Computed values

Task: estimate the PET-OMat-S (machine-learned potential) result for Sc8SnSi3N2 (Amm2).
Answer: shear modulus (Hill average) 56.07 GPa, Young's modulus (Hill average) 140.1 GPa, Poisson's ratio (Hill average) 0.250, longitudinal speed of sound in a polycrystal 6.717 km/s, transverse speed of sound in a polycrystal 3.880 km/s and elastic Debye temperature 482.2 K